Formula  System  Functional  Remark  Result
otherwise hydrogen-covered silicon (001)-(2×1) surface  reaction GeH4(g) → GeH3* + H* (dissociative adsorption; GeH3 goes to the Ge atom and H to the Si atom) at the two atoms of one dimer (bare Si and bare Ge), 2.36 nm² slab cell  transition-state theory on ωB97M-V//r2SCAN+rVV10 with a CCSD(T) cluster correction  r2SCAN+rVV10 missed its lab check on barriers  log10 of the number of barrier crossings per second per free site from the gas at 1 Torr, 400 °C 1.4; log10 of the number of barrier crossings per second per free site from the gas at 1 Torr, 600 °C 1.8; log10 of the number of barrier crossings per second per free site from the gas at 1 Torr, 800 °C 2.1; log10 of the number of barrier crossings per second per free site from the gas at 1 Torr, 1000 °C 2.4; log10 k (s⁻¹) for barrier crossing from the adsorbed state, 400 °C 8.7; log10 k (s⁻¹) for barrier crossing from the adsorbed state, 600 °C 9.5
gadolinium replacing hafnium paired with a vacancy of oxygen at the 180-degree domain wall on (010) in polar orthorhombic (Pca21) Hf0.5Zr0.5O2  X_2^- mode changes sign across the DW, polar layers unshifted (locally Pbca), [001] layered cation ordering, q = +1, pair at (0, 0, 0) and (0.25, -0.25, -0.25) in the nonpolar reference cell, O_3c site, 1 pair/53 Å² of DW, DW motion by O shifts across the cation plane  r2SCAN on r2SCAN+rVV10 geometries  not checked against measurements  intrinsic domain-wall motion barrier (no defect) for the same wall area 0.774 eV